Computed values

SnZnSSe, freestanding sheet / PBEsol (remark: doubtful) / IP 4.90 eV
ZrSSe, sheet, on the lattice of SnSSe / HSE03 / IP 6.40 eV
MoS$_2$, freestanding sheet, constrained to the MoSe$_2$ lattice / PBEsol / IP 5.76 eV
BiAsSeTe$_2$, freestanding sheet / HSE03 (remark: doubtful) / IP 5.53 eV
ZrTiS6, sheet, +3% biaxial strain in its plane / PBEsol (remark: doubtful) / IP 5.83 eV
WSe$_2$, freestanding sheet, under an in-plane biaxial strain of +4% / HSE06 / IP 5.63 eV
MoSe$_2$, freestanding sheet / rSCAN / IP 5.61 eV
TlI, freestanding sheet / PBE / IP 5.06 eV
PbBi2Te4, sheet / PW91 / IP 5.49 eV
GeSSe, freestanding sheet, under an in-plane biaxial strain of +1.5% / LAK (remark: doubtful) / IP 6.73 eV
PbS, freestanding sheet, constrained to the SnS lattice / HSE06@PBE / IP 4.60 eV
HfTiS$_2$Se$_2$, freestanding sheet, uniaxial strain of +0.8% parallel to the shortest primitive vector / PBE / IP 5.52 eV
SnSSe, freestanding sheet / r2SCAN / IP 6.51 eV
NaSbSeTe, freestanding sheet, uniaxial strain of +2.4% parallel to the shortest primitive vector / PBEsol / IP 4.82 eV
Ge$_2$CO$_2$, freestanding sheet, under an in-plane biaxial strain of -1.5% / PBEsol / IP 7.54 eV
SnP$_2$S$_6$, freestanding sheet, under an in-plane biaxial strain of +2% / PBE+D3 / IP 6.55 eV
WSeTe, freestanding sheet, under an in-plane biaxial strain of +1.5% / r2SCAN (remark: doubtful) / IP 4.81 eV
Ta$_2$MoS$_5$Se, freestanding sheet / PBE (remark: doubtful) / IP 5.81 eV
AlIn4GaS6, sheet, on the lattice of AlIn4GaSe6 / r2SCAN+D4 (remark: doubtful) / IP 6.21 eV
InGaSSe, freestanding sheet, under an in-plane biaxial strain of +0.5% / PBEsol / IP 5.86 eV
GeS, freestanding sheet / HSE06 / IP 4.77 eV
Ge$_2$PBr, freestanding sheet, under an in-plane biaxial strain of +1.2% / PBE / IP 5.48 eV
Ti$_2$S$_3$Se, freestanding sheet, +2% uniaxial strain along the shortest lattice vector, other dimensions fixed / LDA / IP 6.51 eV
BiSb5Te9, sheet, -1% uniaxial strain in its plane, at right angles to a shortest lattice vector / PBE / IP 5.05 eV